First-principles data

Compound, Case, Method, Remark, Result
pristine Co(0001) surface, "reaction AlCl3 → AlCl2* + Cl* (dissociative adsorption), in-plane supercell area 0.84 nm²", r²SCAN+rVV10, not checked against measurements, "reactant adsorption energy (negative if bound) -2.10 eV; ΔE_rxn from the separated reactants to the product, at the most favourable site found -2.28 eV"
otherwise Cl-saturated Ge(001)(2×1), "reaction C2H2(g) → C2H2* (addition to dangling bonds; one C atom bonds to each site) at the two atoms of one dimer (bare Ge and bare Ge), in-plane supercell area 2.56 nm²", RPBE//r²SCAN+rVV10, not checked against measurements, reactant adsorption energy (negative if bound) -0.23 eV; product energy referenced to the separated reactants -1.36 eV
β-Si3N4(0001) with 6.0 OH and 6.0 NH per nm², "reaction O-H* + WF6 → O-WF5* + HF (first ligand exchange), 1.50 nm² cell", HSE06-D3(BJ)//r²SCAN+rVV10 with a ωB97M-V cluster correction, not checked against measurements; includes a rearrangement of the surface; other bonds change too, E_ads before reaction (negative = bound) -0.64 eV
a-InGaZnO4 (6.9 OH/nm²), "reaction O-H* + InCl3 → O-InCl2* + HCl (first ligand exchange), A_cell = 1.16 nm²", r²SCAN+rVV10, "not checked against measurements; a more strongly bound state lies off this path; one patch of a glass that a learned potential made; the gas binds more strongly elsewhere, from where a barrier would be higher", E_ads before reaction (negative = bound) -2.44 eV
"Cl-terminated Si(100)-(2×1), one Cl per dimer atom", "etch step Cl(g) → Cl (on its neighbour Si), with none of the surface's bonds parted (the first reaction of Cl• near the Si-Si back bond of (*Si)2(*SiCl)SiCl; doped with As; As in place of a subsurface Si, two bonds from the site), 1.18 nm² slab cell", HSE06-D3(BJ)//r²SCAN+rVV10, not checked against measurements; without the halogen atom's spin-orbit coupling, reactant adsorption energy before reaction (negative means binding) -0.56 eV
α-cristobalite SiO2(101) at a single-silanol coverage of 4.9 groups/nm², "etch step (*O)SiF3 + ClF3(g) → *OClF2 + SiF4(g) (ClF3 breaking the last Si-O back bond; once the site has reacted with 2 HF), A_cell = 1.63 nm²", RPBE//r²SCAN+rVV10, not checked against measurements, E_ads of the reactant (negative if bound) 0.13 eV; ΔE (separated reactants → separated products) -0.14 eV; E(separated products) − E(separated reactants) at the best site found -0.50 eV; reaction energy from separated reactants to adsorbed products 0.18 eV
bare Au(111), "etch step CH3Cl(g) → CH3 (on 1 Au) + Cl (on 3 Au) (CH3Cl breaking its C-Cl bond), 1.16 nm² cell", r²SCAN+rVV10, not checked against measurements, "reactant adsorption energy before reaction (negative means binding) -0.42 eV; energy of reaction, separated reactants to product -0.43 eV"
"Si0.5Ge0.5(100)-(2×1), with one H on each dimer atom", "etch step (*Ge)2(*SiH)Ge• + SF4(g) → (*Ge)2(*SiH)GeF + SF3(g) (the dangling bond taking F from SF4), 1.22 nm² cell", RPBE//r²SCAN+rVV10, not checked against measurements; one random arrangement of the alloy, E_ads of the reactant (negative if bound) 0.05 eV; reaction energy from separated reactants to adsorbed products -0.31 eV
θ-TaN(0001) with 1 ML NH on the bulk-continuation N sites, "reaction N-TaCl4* + H → N-TaCl3* + HCl (ligand's removal by a hydrogen atom; following N-H* + TaCl5 → N-TaCl4* + HCl; the grafted Ta is bonded to one N of the surface), in-plane supercell area 0.89 nm²", r²SCAN+rVV10, not checked against measurements; its electronic state is in doubt, reactant adsorption energy (negative if bound) -0.15 eV
"hydroxylated β-Ga2O3(010), with 5.8 terminal OH and 5.8 bridging OH per nm²", "reaction O-InCl2* + H2O → O-InCl(OH)* + HCl (co-reactant's ligand exchange; following O-H* + InCl3 → O-InCl2* + HCl; the grafted In is bonded to one O and two OH of the surface), 1.37 nm² cell", rev-vdW-DF2//r²SCAN+rVV10, not checked against measurements, "reactant adsorption energy (negative if bound) -0.74 eV; ΔE_rxn from the separated reactants to the separated products 0.38 eV; reaction energy from separated reactants to adsorbed products, before desorption 0.03 eV; E_des (product) 0.35 eV"
"hydroxylated wurtzite ZnO(0001), with 5.6 bridging OH per nm²", "reaction O-H* + InMe2(dmp) → O-InMe(dmp)* + CH4 (first ligand exchange; dmp = 3-dimethylaminopropyl), 1.08 nm² cell", RPBE//r²SCAN+rVV10, not checked against measurements; the polar slab has an unscreened field, "reactant adsorption energy (negative if bound) 0.28 eV; ΔE_rxn from the separated reactants to the separated products -0.70 eV; E(separated products, best site found) − E(separated reactants) -0.77 eV; reaction energy from separated reactants to adsorbed products, before desorption -0.31 eV; E_des (product) -0.39 eV"
LaF3(0001), "ligand transfer F* + Ga(NMe2)3 → NMe2* + GaF(NMe2)2, which hands NMe2 to a top La atom (originally bonded to 9 F), 1.33 nm² slab cell", ωB97M-V//r²SCAN+rVV10, not checked against measurements, "reactant adsorption energy before reaction (negative means binding) -1.90 eV; ΔE_rxn (separated reactants → separated products) 1.17 eV; reaction energy from the separated reactants to the adsorbed products, before desorption -0.26 eV; reaction energy of the product desorption step 1.42 eV"